Simulation summary

crystal & symmetry & case & method & remark & result \\
\hline
MFM capacitor at V = 0 (film: Pca21 Hf0.5Zr0.5O2 (001), both electrodes: TiN (111) with Ti termination) & - & 8 cation planes thick, ordered alloy, rock-salt TiN strained to fit the film, abrupt single-domain model, polarization counted from cubic fluorite, with 1/2 O removed for each outermost cation at its top interface, polarized toward the top interface, planes counted from the interface that the polarization points away from & r²SCAN+rVV10 & not checked against measurements; the film became distorted at an interface & out-of-plane polar cation-anion offset in cation plane 2 0.26 Å; out-of-plane polar cation-anion offset in cation plane 3 0.27 Å; out-of-plane polar cation-anion offset in cation plane 4 0.27 Å; out-of-plane polar cation-anion offset in cation plane 5 0.27 Å; out-of-plane polar cation-anion offset in cation plane 6 0.27 Å; out-of-plane polar cation-anion offset in cation plane 7 0.18 Å \\
step in which adsorbed Mo(CO)6 and adsorbed O react to give adsorbed Mo(CO)5 and adsorbed CO2 on Mo(321) & - & - & harmonic transition-state theory on r²SCAN+rVV10//rev-vdW-DF2 & the same calculation in rev-vdW-DF2 missed its lab check on barriers; a lower path, on which other bonds change too, may exist & log10 of the forward rate constant in s⁻¹ (200 °C, per site at unit coverages) -11.7; log10 of the forward rate constant in s⁻¹ (300 °C, per site at unit coverages) -7.4; log10 of the forward rate constant in s⁻¹ (400 °C, per site at unit coverages) -4.5; log10 of the backward rate constant in s⁻¹ (300 °C, per site at unit coverages) -6.4 \\
ZnS & P63mc, No. 186 & (11-20) PSF, fault vector 1/2[1-101], fault spacing 31 Å & r2SCAN meta-GGA & not checked against measurements; a shift away from the gap comes only from the repetition & calculated band gap narrowing 0.052 eV; valence band edge relative to the perfect crystal's 0.056 eV; conduction band edge relative to the perfect crystal's 0.003 eV \\
NiAl & Pm-3m & free-standing 1.21 nm thick (110) film, 6 atomic layers, with 8.6 O atoms/nm² adsorbed in an ordered layer on the top face & r2SCAN meta-GGA & not checked against measurements & adsorption energy per O atom (against ½ O2, negative if bound, without zero-point energy) -3.66 eV \\
amorphous SiO2 film surface with an areal OH density of 4.1/nm² & - & reaction O-H* + Mo(NtBu)2(NMe2)2 → O-Mo(NtBu)2(NMe2)* + HNMe2 (Mo(NtBu)2(NMe2)2 = bis(tert-butylimido)bis(dimethylamido)molybdenum) at a full inhibitor layer of butylphosphonic acid (bound by BuPO3H2 + OH* → PC4H10O3* + H2O; 3.4 per nm²), 10 Pa gas pressure, 1.45 nm² cell & transition-state theory on rev-vdW-DF2//r²SCAN+rVV10 & not checked against measurements; from a constrained structure, not a true saddle; one patch of a glass that a learned potential made; the final products' energy is unknown; the slab has a lower form; with estimated vibrations & log10 of the net rate per site in s⁻¹, ignoring competing reactions (150 °C) -61.4; log10 of the net rate per site in s⁻¹, ignoring competing reactions (250 °C) -51.2; log10 of the net rate per site in s⁻¹, ignoring competing reactions (350 °C) -44.3 \\
Co(CH3CH(CH2)NC(CH3)NCH(CH3)CH3)(iPr-amd) adsorbed on Co(0001) & - & iPr-amd: N,N'-diisopropylacetamidinate & r²SCAN+rVV10//rev-vdW-DF2 & the same calculation in rev-vdW-DF2 missed its lab check; its magnetic state may differ from rev-vdW-DF2's & formation energy (against Co(s), CH4(g), NH3(g) and H2(g)) 13.50 eV \\
diamond cubic Si & Fd-3m, No. 227 & substitutional platinum dopant, ground-state configuration in each charge state & HSE06 hybrid DFT & - & lowest principal value of the elastic dipole (positive if it expands the crystal) (charge +1, Fermi level at the valence band top) -3.9 eV; middle principal value of the elastic dipole (positive if it expands the crystal) (charge +1, Fermi level at the valence band top) -3.2 eV; highest principal value of the elastic dipole (positive if it expands the crystal) (charge +1, Fermi level at the valence band top) 4.7 eV \\
InGaZnO4 & P2/m & F on O's site next to Li on Zn's site, Ga and Zn ordered in rows, charge +2, spin 1, on the O site with 3 In and 1 Zn at a mean 2.12 Å, about C1 symmetry & r²SCAN on HSE06 geometries & - & net spin on all the F atoms 0.01 electrons; net spin on all the Ga atoms -0.04 electrons; net spin on all the In atoms -0.01 electrons; net spin on all the Li atoms -0.01 electrons; net spin on all the O atoms 1.98 electrons; net spin on all the Zn atoms 0.06 electrons \\
loss of one H atom from adsorbed CH3CH to the Al/Ir-terminated IrAl(110) surface, leaving CH2CH* and H* & - & - & optB88-vdW//rev-vdW-DF2 & the same calculation in rev-vdW-DF2 missed its lab check & activation barrier from the adsorbed reactant 0.65 eV \\
gaseous Ir(PMe3) & - & name: (trimethylphosphine)iridium & ωB97X-D3(BJ) & - & Hirshfeld charge on the Ir atom -0.24 e; Hirshfeld charge on the trimethylphosphine ligand 0.24 e; Hirshfeld spin population on the Ir atom 1.01; Hirshfeld spin population on the trimethylphosphine ligand 0.00 \\
alpha-Ti & P63/mmc, No. 194 & substitutional copper dopant & DFT (PBEsol) & this method missed its lab check & lowest principal value of the elastic dipole (positive if it expands the crystal) -4.6 eV; middle principal value of the elastic dipole (positive if it expands the crystal) -4.6 eV; highest principal value of the elastic dipole (positive if it expands the crystal) -4.4 eV \\
Re3P4 & C2/m, No. 12 & r2SCAN-relaxed structure, b < c < a & HSE06 + Boltzmann transport with a constant mean free path & not checked against measurements & transverse orbital magnetoresistance Δρ/ρ (averaged over three axes, with field times mean free path at 100 T nm) 0.66 %; transverse orbital magnetoresistance Δρ/ρ (averaged over three axes, with field times mean free path at 1000 T nm) 24 %; longitudinal orbital magnetoresistance Δρ/ρ (averaged over three axes, with field times mean free path at 100 T nm) 0.46 %; longitudinal orbital magnetoresistance Δρ/ρ (averaged over three axes, with field times mean free path at 1000 T nm) 18 % \\
polar orthorhombic ZrO2 with Ti substituting for 6.25% of the cations & - & (111) film, biaxial strain ε = +1%, one quasi-random cation arrangement in a Zr30Ti2O64 cell & r²SCAN+rVV10 & - & volume per cation site 34.01 Å³; mean polar displacement of the anions from their fluorite sites 0.261 Å; mean in-plane stress (positive if tensile) 2.6 GPa \\
interstitial H in the Si3N4/Si(001) interface region & - & 1.3 Å into the amorphous Si3N4 from interface 2, bonded to 1 N at charge +1, bonded to 1 Si at charge -1, Fermi level at the VBM of Si, against H2 molecules & HISS & one site in one model; a lower state of another sort isn't counted; the defect moves or rebonds away from this site; not checked against measurements & formation energy (charge 0) 1.62 eV \\
aqueous cleavage of the Si-O bond of Si(CH3)2(OSi(CH3)3)-OSi(CH3)3 by OH⁻ & - & with 3 extra explicit water molecules and 1 M etchant, via an associative route & ωB97M-V/SMD//B3LYP-D4 & this method missed its lab check & Gibbs energy barrier at 25 °C (largest rise from the reactants or any minimum reached first) 87.4 kJ/mol; log10 of the Eyring rate per bond in s⁻¹ (25 °C, 1 mol/L of etchant) -2.5; log10 of the second-order Eyring rate constant per bond in L mol⁻¹ s⁻¹ (25 °C, dilute limit) -2.5 \\
an O vacancy near the interface of Si4O5N2 on Si(001) & - & 2.8 Å into the amorphous Si4O5N2 from interface 1, at a site bonded to 2 Si & HSE06 hybrid DFT & one site in one model; one charge is only metastable; includes a wider rearrangement of the stack; not converged with the cell's size; this method missed its lab check; includes rebonding & mass-weighted displacement ΔQ between the charge states (+1/0) 12.1 amu^½ Å \\